First-principles data

formula  space group  case  method  remark  E$_f$(strained) − E$_f$(unstrained) for q = +2 at E$_F$ = E$_{VBM}$, hydrostatic ΔV/V$_0$ = -1.5% [meV]  E$_f$(strained) − E$_f$(unstrained) for q = +2 at E$_F$ = E$_{VBM}$, hydrostatic ΔV/V$_0$ = +1.5% [meV]  strain-induced shift in formation energy under -2% in-plane biaxial strain on (001), q = +2, E$_F$ = E$_{VBM}$ [meV]  strain-induced shift in formation energy under +2% in-plane biaxial strain on (001), q = +2, E$_F$ = E$_{VBM}$ [meV]  formation enthalpy change of the defect in charge state +2 with uniaxial loading along [100] to -1% strain, preferred orientation, Fermi energy at the valence-band edge [meV]  formation enthalpy change of the defect in charge state +2 with uniaxial loading along [100] to +1% strain, preferred orientation, Fermi energy at the valence-band edge [meV]
alpha-aluminum oxide  No. 167  Cl$_{O}$-Cl$_{O}$ associate, ground-state configuration in each charge state  HSE06  not checked against measurements  607  -597  1218  -744  192  -161